Crystal & Symmetry & Theory & Remark & Magnetic moment [μB per atom] \\
\hline
D03 TaW$_{3}$ & - & revTPSS & - & 0.00 \\
CsDyS2 & P63/mmc & DFT-r2SCAN & 4f moments left out & 0.00 \\
tetragonal LaNi$_{4}$P$_{3}$ & P4/mmm, #123 & DFT-PBEsol & - & 0.00 \\
cubic Zn$_{3}$BeSe$_{4}$ & P-43m, #215 & DFT-r2SCAN & - & 0.00 \\
hexagonal PbSc$_{3}$N$_{2}$ & P6$_{3}$/mmc, #194 & DFT-r2SCAN & - & 0.00 \\
CoTi2Te4 & C2/m & DFT-r2SCAN & - & 0.43 \\
MgCdSe2 & I-42d & DFT-r2SCAN & - & 0.00 \\
B2 RuSi & - & DFT-r2SCAN & - & 0.00 \\
HfBiH & P-6m2 & optB86b-vdW & - & 0.00 \\
Er4GeS2 & Cmcm & DFT-r2SCAN & 4f moments left out & 0.00 \\
Nb2Fe3Al & P63/mmc & DFT-r2SCAN & - & 0.00 \\
ThMn6Ga2Sn4 & P6/mmm & DFT-r2SCAN & the magnetic order is undecided & 1.62 \\